Crystal	Space group	Theory	Result
Ca3Ni4Cu4	I-43m	r2SCAN meta-GGA	average Bader volume per Ca atom 14.3 Å3; average Bader volume per Ni atom 15.4 Å3; average Bader volume per Cu atom 20.5 Å3
Sc₆Sn₂Ge	P6̄2m	r2SCAN meta-GGA	average Bader volume per Sc atom 14.4 Å3; average Bader volume per Sn atom 41.5 Å3; average Bader volume per Ge atom 36.0 Å3
Ac₃RuO₈	C2/m	r2SCAN meta-GGA	average Bader volume per Ac atom 21.0 Å3; average Bader volume per Ru atom 9.1 Å3; average Bader volume per O atom 13.6 Å3
La₂Ga₂Sn	Cmcm	r2SCAN meta-GGA	average Bader volume per La atom 25.7 Å3; average Bader volume per Ga atom 24.4 Å3; average Bader volume per Sn atom 35.5 Å3
Tl2HgGeTe4	I-42m	r2SCAN+rVV10	average Bader volume per Tl atom 29.0 Å3; average Bader volume per Hg atom 26.1 Å3; average Bader volume per Ge atom 19.4 Å3; average Bader volume per Te atom 37.2 Å3
TlSn(SO₄)₂	R3̄	r2SCAN meta-GGA	average Bader volume per Tl atom 30.1 Å3; average Bader volume per Sn atom 13.9 Å3; average Bader volume per S atom 3.6 Å3; average Bader volume per O atom 15.9 Å3
CeU₂S₅	Pna2₁	r2SCAN meta-GGA	average Bader volume per Ce atom 19.5 Å3; average Bader volume per U atom 19.9 Å3; average Bader volume per S atom 24.6 Å3
V₁₂MnGe₃	Pmmm	r2SCAN meta-GGA	average Bader volume per V atom 11.7 Å3; average Bader volume per Mn atom 15.7 Å3; average Bader volume per Ge atom 18.2 Å3
ScRh₄Zn₈	I4/mmm	r2SCAN meta-GGA	average Bader volume per Sc atom 12.1 Å3; average Bader volume per Rh atom 18.4 Å3; average Bader volume per Zn atom 13.8 Å3
Y₆SbP₄	Cmcm	r2SCAN meta-GGA	average Bader volume per Y atom 17.2 Å3; average Bader volume per Sb atom 45.0 Å3; average Bader volume per P atom 31.4 Å3
Au₇GaAl₂	C2/c	r2SCAN meta-GGA	average Bader volume per Au atom 21.4 Å3; average Bader volume per Ga atom 11.9 Å3; average Bader volume per Al atom 6.5 Å3
NiCu₂Zn₅	I4/mmm	r2SCAN meta-GGA	average Bader volume per Ni atom 13.1 Å3; average Bader volume per Cu atom 12.5 Å3; average Bader volume per Zn atom 12.4 Å3
C6H14N2	P21/c	r2SCAN+rVV10	average Bader volume per C atom 7.9 Å3; average Bader volume per H atom 6.7 Å3; average Bader volume per N atom 11.3 Å3
MgRh3B	Amm2	r2SCAN meta-GGA	average Bader volume per Mg atom 5.5 Å3; average Bader volume per Rh atom 18.0 Å3; average Bader volume per B atom 6.6 Å3
MgPd₂Au₆	P4₂/mnm	r2SCAN meta-GGA	average Bader volume per Mg atom 5.4 Å3; average Bader volume per Pd atom 16.8 Å3; average Bader volume per Au atom 18.6 Å3
LaCu₂Zn₉	I4₁/amd	r2SCAN meta-GGA	average Bader volume per La atom 22.1 Å3; average Bader volume per Cu atom 14.0 Å3; average Bader volume per Zn atom 14.8 Å3
Tl2RhF5	C2/c	r2SCAN meta-GGA	average Bader volume per Tl atom 27.8 Å3; average Bader volume per Rh atom 12.1 Å3; average Bader volume per F atom 13.7 Å3
La3Ir2Cu3	Cmcm	r2SCAN meta-GGA	average Bader volume per La atom 22.6 Å3; average Bader volume per Ir atom 27.1 Å3; average Bader volume per Cu atom 19.0 Å3
YAgAl₂	Cmcm	r2SCAN meta-GGA	average Bader volume per Y atom 16.4 Å3; average Bader volume per Ag atom 27.2 Å3; average Bader volume per Al atom 17.6 Å3
LaFeNiP₂	I4̄m2	r2SCAN meta-GGA	average Bader volume per La atom 21.1 Å3; average Bader volume per Fe atom 11.2 Å3; average Bader volume per Ni atom 11.8 Å3; average Bader volume per P atom 19.2 Å3
CsCl-type TmMg	-	r2SCAN meta-GGA	average Bader volume per Tm atom 25.6 Å3; average Bader volume per Mg atom 27.0 Å3
Eu₂MgH₆	P3̄m1	r2SCAN meta-GGA	average Bader volume per Eu atom 19.1 Å3; average Bader volume per Mg atom 5.6 Å3; average Bader volume per H atom 9.7 Å3
C₈H₈Br₂O	P2₁	r2SCAN+rVV10	average Bader volume per C atom 9.6 Å3; average Bader volume per H atom 6.1 Å3; average Bader volume per O atom 15.3 Å3; average Bader volume per Br atom 34.3 Å3
SrMnIrO₆	P312	r2SCAN+U	average Bader volume per Sr atom 17.5 Å3; average Bader volume per Mn atom 6.6 Å3; average Bader volume per Ir atom 10.8 Å3; average Bader volume per O atom 14.2 Å3